{"formula": "monoclinic RuCaSr2O6", "sg": "P2_1/c", "xc": "r2SCAN", "remark": "the magnetic order is undecided", "highest magnetic moment on any atom [μ_B]": 1.09, "spontaneous magnetization [T]": 0.17, "absolute spin polarisation at the Fermi level [%]": 100, "energy by which FM order is favored over the best competing order [meV per magnetic atom]": 0.0}
{"formula": "monoclinic Fe5LaAs3", "sg": "P2_1/m", "xc": "r2SCAN", "highest magnetic moment on any atom [μ_B]": 3.01, "spontaneous magnetization [T]": 1.14, "absolute spin polarisation at the Fermi level [%]": 7, "energy by which FM order is favored over the best competing order [meV per magnetic atom]": 9.9}
{"formula": "rhombohedral Eu2PBr", "sg": "R-3m", "xc": "r2SCAN", "highest magnetic moment on any atom [μ_B]": 6.81, "spontaneous magnetization [T]": 1.40, "absolute spin polarisation at the Fermi level [%]": 100, "energy by which FM order is favored over the best competing order [meV per magnetic atom]": 6}
{"formula": "rhombohedral Os5FeLu3", "sg": "R-3m", "xc": "LDA", "highest magnetic moment on any atom [μ_B]": 1.48, "spontaneous magnetization [T]": 0.00, "absolute spin polarisation at the Fermi level [%]": 0.0, "energy by which FM order is favored over the best competing order [meV per magnetic atom]": -16}